Computed values

1. ZrSnS4 (P2/m), sheet, 1 layer: PET-OMat-S+D3(BJ) (machine-learned potential) energy of cleavage 0.36 J/m2
2. SnPb3O4 (I4mm), sheet, 2L: r²SCAN+rVV10 energy of cleavage 0.49 J/m2